With r2SCAN+rVV10, we obtain for the reaction CoCp2 → Co(C5H5)* + C5H5* (dissociative adsorption) on Co(0001) clean surface (surface cell area 0.84 nm²) (remark: this method missed its lab check on barriers; a barrierless path may exist; a higher saddle may lie on the way; the saddle covers only part of the step) a forward reaction barrier from the adsorbed state of 0.29 eV, a transition state energy with respect to the isolated reactants of -0.94 eV, a reverse barrier of 2.01 eV and an energetic span of the reaction path (largest rise from any state to a later one) of 0.29 eV.
Calculations on the V_O–Ca_Hf center in monoclinic hafnium oxide (charge 0, on the O site with 3 Hf at 2.04 to 2.14 Å, atom: O with 2 Hf at 1.97 to 2.06 Å and 1 Ca at 2.19 Å, 2.2 Å from the defect) with PBEsol ΔSCF on r2SCAN geometries (remark: such values missed their lab check) yield an O 1s core-level shift relative to the same site in the perfect crystal of -0.63 eV and an O 1s binding energy minus its site-averaged value in the defect-free lattice of -0.87 eV.
Calculations on the reaction Al(acac)I* → AlI* + acac* on Al/Cu-terminated θ-CuAl2(101) (acac: acetylacetonate) with optB88-vdW//rev-vdW-DF2 (remark: this method puts whole depositions too far uphill) yield a ΔE of reaction with adsorbates at infinite separation of 0.82 eV.
Calculations on an O atom (bonded to H and C) of intact adsorbed HCOOH on clean Pd(111) surface (adsorbate coverage of 0.95 per nm²) with r2SCAN ΔSCF on r2SCAN+rVV10 geometries yield an O 1s core-level binding energy relative to EF (calibrated against one experimental peak) of 533.12 eV.
Calculations on F⁻-induced W–N scission under aqueous conditions in the WO₂(OH)-NHWO₂OH cluster model of an oxidized tungsten nitride surface (3 additional explicit waters, etchant concentration 1 mol/L, via initial coordination of the entering group to the metal) with B3LYP-D4/C-PCM (remark: this method missed its lab check; the metal has fewer neighbors than in many solids, so may react far more easily than its film; the metal may hold too few waters; ωB97M-V's barriers on metals are below measured ones; forms with a further bridge, which can be much lower, were left out) yield a free energy rise between the two structures that determine the ωB97M-V barrier (25 °C) of 4.5 kJ/mol.
With LAK on r2SCAN geometries, we obtain for a Zn atom (bonded to 4 O; 3.13 Å from the defect) at interstitial H (charge -1; as H on metal; nearest metals Zn at 1.5 Å, Zn at 1.8 Å, Zn at 2.1 Å, Zn at 2.7 Å and Zn at 3.1 Å) in a-InZnO (In:Zn = 1:3) (remark: such values missed their lab check; a learned potential made the glass; usually not the lowest form at this charge) a C_Q(⁶⁷Zn) of -15.3 MHz.
With transition-state theory with Eckart tunneling on ωB97M-V//ωB97X-D3(BJ), we obtain for the oxidative addition reaction RhCl(CO)₂ + PH₃ → RhH(PH₂)Cl(CO)₂ in the gas phase (remark: this method missed its lab check on rates; overstated, as the saddle lies below the reactants; may be far slower at low pressure; the pair may be trapped as a complex) a base-10 logarithm of the limiting high-pressure rate constant k∞ in cm³ molecule⁻¹ s⁻¹ at 100 °C of -9.5, a base-10 logarithm of the limiting high-pressure rate constant k∞ in cm³ molecule⁻¹ s⁻¹ at 200 °C of -10.0, a base-10 logarithm of the limiting high-pressure rate constant k∞ in cm³ molecule⁻¹ s⁻¹ at 300 °C of -10.5 and a base-10 logarithm of the limiting high-pressure rate constant k∞ in cm³ molecule⁻¹ s⁻¹ at 400 °C of -10.9.
Calculations on a Ti atom (bonded to 5 N at 2.08 to 2.17 Å and 1 O at 2.09 Å; bonded to the added O; 4.4 Å into the electrode from the electrode's other outer plane) at interstitial O (2.4 Å into the electrode from the electrode's outer plane) in a stack of monoclinic HfO2(010) between TiN(001) electrodes with 7.5 more O per nm² with r²SCAN (remark: one small model of the interface; includes a wider rearrangement of the stack) yield a ground-state net Bader charge on the titanium atom of 1.87 e.
Calculations on an O atom (bonded to 2 In and 2 Zn; 3.64 Å from the defect) (the higher in coupling of 2 such) at an O vacancy with one H 3.2 Å away (charge -1; as H on metal; the missing O was bonded to 1 In, 1 Ga and 1 Zn; the metals nearest to the vacant site are In at 1.7 Å, In at 2.0 Å, In at 2.3 Å, Zn at 2.3 Å and Zn at 3.7 Å) in amorphous In-Ga-Zn oxide (In:Ga:Zn = 5:1:6) with HSE06 on r2SCAN geometries (remark: such values missed their lab check; a learned potential made the glass; the structure isn't a minimum in HSE06; metals trap two of the electrons, and in HSE06 such forms are almost never as stable as charge +1) yield a ¹⁷O quadrupole coupling C_Q (eQV_zz/h) of -3.39 MHz.
Calculations on Au on Si's site next to interstitial Mn in diamond cubic Si in Fd-3m (net spin 3 μB at charge +1 and 4 μB at charge 0) with DD-r2SCAN (remark: may be a broken-symmetry spin state) yield a configuration-coordinate difference ΔQ between the q = +1 and q = 0 equilibrium geometries of 1.54 amu^½ Å and a ΔR_max between charge states +1 and 0 of 0.08 Å.
With harmonic transition-state theory on optB88-vdW//rev-vdW-DF2, we obtain for the elementary reaction Hhfac* → hfac* + H* at the (100) face of iridium (Hhfac: hexafluoroacetylacetone (enol), hfac: hexafluoroacetylacetonate) (remark: the same calculation in rev-vdW-DF2 missed its lab check on barriers) a log10 of the forward rate constant in s⁻¹ at 200 °C of 5.8, a log10 of the forward rate constant in s⁻¹ at 300 °C of 7.2, a log10 of the forward rate constant in s⁻¹ at 400 °C of 8.1, a log10(k_rev/s⁻¹) at 300 °C, per site at unit coverages of 4.5 and a log10 γ at 300 °C, γ = reaction probability per gas-surface collision of 0.0.
Calculations on B on Si's site next to Si on Hf's site in HfSiO4 in I41/amd (charge -2, Cs symmetry, local vibrational mode: the highest of 3, in a phonon gap) with r²SCAN (remark: its lab check passed, but had no case like this) yield a harmonic vibrational frequency shift on substituting ¹⁰B for the defect's ¹¹B of 13.3 cm^-1.
Calculations on an In atom (bonded to 5 O at 2.07 to 2.26 Å) in a-InZnO (In:Zn = 5:1) (undefected host, quenched structure no. 3) with HSE06 on r2SCAN geometries (remark: such values missed their lab check, which had only other elements; a learned potential made the glass) yield a ¹¹⁵In quadrupolar coupling constant C_Q of 196 MHz.
Calculations on the gas-phase protolysis Ta((CH3)3CN)(N(CH3)2)3 + H2O2 → Ta((CH3)3CN)(N(CH3)2)2(OOH) + HN(CH3)2 with PBE0-D3(BJ)//ωB97X-D3(BJ) (remark: the same calculation in ωB97M-V missed its lab check on activation energies; part of the path wasn't followed, so the barrier may be higher) yield a singlet TS enthalpy relative to isolated reactants (T = 298 K) of -37.3 kJ/mol.
With HSE, we obtain for the V_O–Zn_Ga center in β-gallium oxide in C2/m (charge 0, spin 1/2, on the O site with 3 Ga at a mean 1.91 Å and the Ga site with 6 O at a mean 2.00 Å, about C1 symmetry, nucleus: Zn with 5 O at 1.96 to 2.16 Å, part of the defect, 3.38 Å from the atom with the most spin) (remark: this charge is never the stable one; the isotropic part lacks core polarization) a ⁶⁷Zn HFC tensor eigenvalue of least magnitude of 8.32 MHz, an intermediate-magnitude principal value of the ⁶⁷Zn hyperfine tensor of 8.73 MHz and a zinc-67 hyperfine interaction along the principal axis of strongest coupling of 14.7 MHz.
With HISS, we obtain for an B-for-Si substitution at the (Si2O)≡Si• dangling-bond site near HfSiO₄ on Si(001) (at a depth of 0.6 Å in Si, measured from interface 2 between its lower (001) face and HfSiO₄) (remark: one site in one model; shallow levels aren't counted) a charge state of lowest formation energy over the whole Si band gap of 0.00 e.